Compound; Symmetry; Theory; Softest optical mode frequency at q = 0 (negative if unstable) [cm⁻¹]
ordered Hg₀.₃₇₅Cd₀.₆₂₅S₀.₈₇₅Se₀.₁₂₅; P3m1, no. 156; PET-MAD-S 1.6 (machine-learned potential); 14.11